DFT results

As measured, CV (Fm-3m) has a formation enthalpy of -24.1 kcal/mol (cubic face-centered). According to r²SCAN, rock salt CV (Fm$\bar{3}$m, No. 225) has a heat of formation of -0.54 eV atom⁻¹.
According to r²SCAN, tetragonal CdFePt$_{2}$ (P4/mmm, No. 123) has a crystal density of 14.93 g cm⁻³, an energy above the convex hull of competing phases of -5 meV per atom, a cohesive energy of the solid of 4.65 eV atom⁻¹ and a density of states at the Fermi energy of 0.28 per eV per atom.
At the r²SCAN level, monoclinic NNd$_{5}$Se$_{4}$ (C2/m, No. 12) shows a heat of formation of -2.00 eV atom⁻¹.
At the r²SCAN level, Mg2HfZrN4 (R-3m) shows a computed VBM–CBM gap of 1.49 eV.
At the DD-r2SCANH with spin-orbit coupling level, eulytine (Bi$_{4}$O$_{12}$Si$_{3}$) shows a DD-r²SCANH direct–fundamental gap difference E$_{g}$,dir − E$_{g}$ of 0.07 eV.
At the the study of doping limits (r2SCAN+rVV10, against HSE06's band edges) level, tetragonal NaTe$_{6}$Tl$_{8}$Y (I4/m, No. 87) shows a lowest Fermi level attainable by p-type doping, referenced to the VBM of -0.62 eV and an n-type Fermi-level pinning position below the conduction band edge of 0.39 eV.
At the r2SCAN, from the Fermi surface level, Heusler Co$_{2}$GaV shows a ⟨ω$_{p}$⟩ of 2.81 eV.
At the r²SCAN level, the (101) facet of orthorhombic NaNbS$_{6}$ (Cmcm, No. 63) (remark: perhaps lowered by a distortion) shows a surface formation energy of 0.01 J/m^2.